r²SCAN+rVV10 gives the band of the rock of CH3 bonded to N (the 3rd highest in wavenumber of 3 such; 2 modes per cell) at the reacting site before the step O-H* + (O)2Hf(C5H5)(NMe2)* → (O)3Hf(C5H5)* + HNMe2 (earlier: HfCp(NMe2)3 binds at O-H and loses NMe2 as HNMe2, then the grafted group loses NMe2 as HNMe2 to another O-H) on amorphous SiO2 with 4.1 OH per nm² (1.5 nm² cell) (remark: such values missed their lab check in r2SCAN+rVV10; one small patch, and a learned potential made the glass) a mean harmonic wavenumber weighted by IR intensity of 1079 cm⁻¹ and a harmonic freq. (deuterated, H → D) of 831 cm⁻¹.